Calculations on a surface Ti atom (bonded to 5 O, and to O of the adsorbate; 1.6 Å below the adsorbate-free surface's top heavy atom; Ti-O 1.85 to 2.04 Å, Ti-adsorbate O 2.01 Å) beside the adsorbed product of the step OH* + MeSO3H → O3SMe* + H2O on hydroxylated anatase TiO$_2$ (001) facet with 4.7 singly coordinated OH groups per nm² (surface concentration Γ = 0.78 nm⁻²) with PBEsol ΔSCF on r²SCAN+rVV10 geometries (remark: its lab check passed, but had no case like this; the real surface's full reconstruction is left out; the product may have lower forms; less sure for a transition metal in a compound) yield a Ti 2p3/2 core-level shift with respect to the substrate line of 0.13 eV.
With r²SCAN ΔSCF on r²SCAN+rVV10 geometries, we obtain for a Ti atom (in F3Ti; bonded to 3 F, and to N of the surface) of the adsorbed product of the step N-H* + TiF4 → N-TiF3* + HF on TiN(111), with a full layer of NH in the places of the next N (coverage 1.08 per nm²) (remark: its lab check passed, but had no case like this; an idealized termination; the product may have lower forms; less sure for a transition metal in a compound) a Ti 2p3/2 core-level shift with respect to the substrate line of 1.64 eV, a Ti 2p3/2 initial-state shift vs. the substrate line of 1.35 eV and a core-hole screening contribution to the Ti 2p3/2 BE shift relative to the substrate signal of 0.29 eV.